Compound & Space group & Theory & Remark & Mixing energy relative to PbCd$_{2}$S$_{3}$ and PbCd$_{2}$Se$_{3}$ in the Imm2 structure [meV/atom] \\
\hline
monoclinic PbCd$_{2}$Se$_{2}$S & Cm & DFT-HSE06 & doubtful: it includes the strain energy of another functional's geometry & 0.755 \\